DFT results

cadmium zinc sulfide (Cd6ZnS7) (I-4m2), -3% biaxial strain in (110), no Poisson relaxation / PBE / mean electron mass 0.16 m_e